{"compound": "Ti4C3", "space_group": "C2/m", "system": "dilute P solute", "method": "r2SCAN", "solution energy of P relative to its pure element [eV]": -1.52, "solution enthalpy ΔH_sol of P at the solid solubility limit [eV]": 1.52, "lattice volume change per dissolved phosphorus atom [Å³]": 10.7}
{"compound": "Lu2CSe", "space_group": "P6_3/mmc", "method": "HSE06", "calculated bandgap [eV]": 0.3}
{"compound": "ordered Cd0.875Zn0.125Te", "space_group": "F-43m", "system": "In at the Cd position (In_Cd)", "method": "the study of a defect (r2SCAN+rVV10, against HSE06's band edges)", "defect formation energy E_f (E_F at midgap, most favorable chemical potentials) [eV]": -0.04, "mid-gap defect formation energy minimised over sites and allowed chemical potentials [eV]": -0.04}
{"compound": "NaAg2SbS4", "space_group": "P3_221", "method": "r2SCAN+rVV10", "E_f [eV per atom]": -0.4}
{"compound": "Ca2PtSi", "space_group": "P2_1/m", "method": "r2SCAN", "E_f [eV per atom]": -0.9}
{"compound": "Ge4Te3Se", "space_group": "P-1", "method": "r2SCAN+D4", "density [g/cc]": 5.65, "E_compound − E_competing phases [meV/atom]": 51}
{"compound": "YPt5", "space_group": "P6/mmm", "system": "(21-31) face", "method": "r2SCAN", "specific surface energy [J/m²]": 1.6}
{"compound": "CoNi12Ge3", "space_group": "P4/mmm", "method": "r2SCAN", "remark": "the magnetic order is undecided", "largest local moment [Bohr magnetons]": 2.14, "magnetic polarization J [T]": 0.37, "Fermi-level spin polarization magnitude [%]": 62, "energetic preference for ferromagnetism over the lowest-lying alternative ordering [meV per magnetic atom]": 1}
{"compound": "Cu4ZrTe4", "space_group": "I-42m", "system": "neutral Cu vacancy, Cu-rich", "method": "r2SCAN", "formation enthalpy [eV]": 0.3}
{"compound": "Zn4TeSe3", "space_group": "I-42m", "method": "r2SCAN", "density [g/cc]": 5.39, "E_compound − E_competing phases [meV/atom]": 15, "cohesive energy [eV per atom]": 2.73}
{"compound": "PbGe2I6", "space_group": "R-3m", "system": "H interstitial (H_i)", "method": "the study of a defect in DD-RSH-CAM (with r2SCAN+rVV10's lattice and size correction)", "E_A − E_VBM of the defect (DD-RSH-CAM) [eV]": 1.41, "deepest defect level from the nearest band edge (DD-RSH-CAM) [eV]": 1.38, "depth of the hydrogen interstitial donor level below the conduction band edge, from DD-RSH-CAM [eV]": 1.38, "formation energy of interstitial H⁺ with the Fermi level at the valence band maximum (DD-RSH-CAM, H2 gas reference) [eV]": 0.35}
{"compound": "HfTiRu2", "space_group": "P4/mmm", "method": "r2SCAN", "B_0 [GPa]": 217}